Calculated properties

| Crystal | Symmetry | Case | Theory | Remark | Result | measured |
|---|---|---|---|---|---|---|
| potassium tetrabromoplatinate(II) | P4/mmm | - | TPSS | doubtful: it includes the strain energy of another functional's geometry | formation energy -1.17 eV per atom | formation enthalpy = -923.4 kJ/mol |
| Al5NiCo2Ru2 | Amm2 | (010) surface, 6.1 Å thick film | hybrid DFT (HSE06) | doubtful | work function 4.74 eV | - |
| SnInPt2Ba | P21/m | - | r2SCAN+SOC | - | density of states within about 0.2 eV of the Fermi level 0.555 states/eV per atom | - |
| MnMgGe | - | thin (100)-oriented layer, thickness ≈ 8 Å, In substituted for the outermost Mg | DFT (LDA) | - | density of states within about 0.2 eV of the Fermi level 0.702 states/eV per atom; spin polarisation near the Fermi level -5.44 %; largest spin moment on one atom 2.610 μB | - |
| zircon-type lutetium orthovanadate | I41/amd | (100) surface, 7.0 Å thick film | HISS+SOC | doubtful: it includes the strain energy of another functional's geometry | surface energy 0.61 J/m² | - |
| KTaN2 | I-42d | (110) surface, 4.1 Å film | DFT (PBEsol) | - | electron affinity 2.81 eV | - |
| SrBaO2 | Cmmm | - | DFT (r2SCAN) | - | computed band gap 2.25 eV | - |
| Bi2FeAlO6 | R-3 | Co substituting for Fe, 1 in 4 | PBEsol+SOC | not the ground state | net spin moment of the cell 14.98 μB; largest spin moment on one atom 3.949 μB; largest orbital moment on one atom, in size 0.019 μB | - |
| Ti4PdS8 | C2/m | P substituting for S (site 1 of 3), 1 in 16 | DFT (PBEsol) | - | density of states within about 0.4 eV of the Fermi level 0.384 states/eV per atom | - |
| CaMnOS | Cmc21 | - | DD-r2SCANH | not the ground state | computed widest gap near the Fermi level 3.445 eV; computed gap between filled and empty levels 3.445 eV; largest spin moment on one atom 4.180 μB | - |
| Al3InP4 | P-4m2 | Sn at the In position (Sn(In)), on 1 of 4 sublattice sites | optB88-vdW | - | computed widest gap near the Fermi level 1.479 eV; computed gap between filled and empty levels 0.000 eV | - |
| Pb3SnSe4 | Cmmm | - | DFT (PBEsol) | - | computed gap between filled and empty levels 0.000 eV | - |